- Ir(111) clean surface, reaction B2H6 → H* + B2H5* (dissociative adsorption), lateral cell area of 1.02 nm²: r2SCAN+rVV10 (remark: this method missed its lab check on barriers; no saddle was found) activation barrier (from the start of the path) 0.00 eV
- Si(100)-(2×1) with two H per dimer, one on each dimer atom, reaction SiHCl3 → SiHCl2* + Cl* (opening one of the surface's Si-Si bonds), slab cell with a surface area of 1.18 nm²: HSE06-D3(BJ)//r2SCAN+rVV10 (remark: r2SCAN+rVV10 missed its lab check on barriers; a lower path may exist) activation barrier (from the adsorbed state) 2.42 eV, transition-state energy (relative to the separated reactants) 1.96 eV
- bare α-quartz SiO2(0001), closed by siloxane bridges, reaction BCl3 → BCl2* + Cl* (dissociative adsorption), 1.44 nm² cell: HSE06-D3(BJ)//r2SCAN+rVV10 (remark: r2SCAN+rVV10 missed its lab check on barriers; may be largely strain) activation barrier (from the adsorbed state) 3.48 eV, transition-state energy (relative to the separated reactants) 3.07 eV, reverse barrier 0.45 eV, overall barrier (largest rise from any state to a later one) 3.48 eV
- clean MgO(100), ligand transfer O* + Hacac → O-H* + acac*, which hands acac to a top Mg atom (originally bonded to 5 O), A = 1.41 nm² per surface cell: r2SCAN+rVV10 (remark: not checked against measurements; no saddle was found; the barrier from the intact adsorbed state is unknown) activation barrier (from the start of the path) 0.00 eV
- β-Si₃N₄(0001) with a NH₂ coverage of 6.0 nm⁻² and a NH coverage of 6.0 nm⁻², etch step (*N)2SiF2 + H2(g) → (*N)SiHF2 + *NH (H2 breaking the Si-N back bond; once the site has reacted with 1 HF; the site also has a dative bond to *NH2), A = 1.50 nm² per surface cell: rev-vdW-DF2//r2SCAN+rVV10 (remark: r2SCAN+rVV10 missed its lab check on barriers) activation barrier (from the adsorbed state) 1.70 eV, transition-state energy (relative to the separated reactants) 1.61 eV
- a-HfOF₂, ligand transfer F* + SiCl4 → Cl* + SiFCl3, which hands Cl to a top Hf atom (originally bonded to 6 F), A = 1.39 nm² per surface cell: RPBE//r2SCAN+rVV10 (remark: r2SCAN+rVV10 missed its lab check on barriers; a higher saddle may lie on the way; one site of one small amorphous model) activation barrier (from the adsorbed state) 0.75 eV, transition-state energy (relative to the separated reactants) 1.45 eV, reverse barrier (from the adsorbed products) 1.32 eV, overall barrier (largest rise from any state to a later one, desorption included) 1.45 eV
- dimerized Si₀.₅Ge₀.₅(100) with OH at the Si end and H at the Ge end of each dimer, on alternating sides of the row, etch step (*Ge)2(*GeH)Si(OH) + HBr(g) → (*Ge)2(*GeH)SiBr + H2O(g) (HBr replacing OH), site: Si, initial bonds: O 1.66 Å, Ge 2.39 Å, Ge 2.39 Å, Ge 2.46 Å, bond broken: 1.66 Å, cell area: 1.22 nm²: r2SCAN+rVV10 (remark: this method missed its lab check on barriers; one random arrangement of the alloy) activation barrier (from the adsorbed state) 0.63 eV, transition-state energy (relative to the separated reactants) 0.19 eV, reverse barrier (from the adsorbed products) 0.90 eV
- uncovered monoclinic ZrO₂(1̄11), reaction Hf(NMe2)3* → Hf(NMe2)2* + NMe2* (further dissociation; following Hf(NMe2)4 → Hf(NMe2)3* + NMe2*; the grafted Hf is bonded to three O of the surface), lateral cell area of 1.33 nm²: rev-vdW-DF2//r2SCAN+rVV10 (remark: not checked against measurements) activation barrier 1.50 eV, reverse barrier 0.22 eV